DFT results

| crystal | case | method | remark | result |
|---|---|---|---|---|
| amorphous InGaZnO_x (In/Ga/Zn molar ratio 3/1/1) | O atom (bonded to 2 In, 1 Ga and 1 Zn; 3.95 Å from the defect) at an O vacancy (charge 0; the missing O was bonded to 2 In and 1 Ga; nearest metals In at 1.6 Å, Ga at 1.7 Å, In at 2.2 Å, In at 3.1 Å and Zn at 3.5 Å) | LAK on r2SCAN geometries | such values missed their lab check; a learned potential made the glass; the sign means little, as η is near 1 | ¹⁷O C_Q 1.92 MHz |
| Sn-substituted Pbca Hf₀.₅Zr₀.₅O₂ (antipolar orthorhombic), Sn/(all cations) = 6.25% | Hf₁₅Zr₁₅Sn₂O₆₄ SQS supercell, one configuration, matched to the polar phase's (111) plane at -2% biaxial strain, own lowest-energy orientation | r2SCAN+rVV10 | - | mean atomic charge of Sn from Bader analysis 2.62 e; mean atomic charge of Hf from Bader analysis 2.73 e; mean atomic charge of Zr from Bader analysis 2.69 e; mean atomic charge of O from Bader analysis -1.35 e |